First-principles data

At the GW (G₀W₀@r2SCAN) level, LiBiO2 in No. 49 (start: r²SCAN) shows a calculated VBM–CBM gap of 3.64 eV.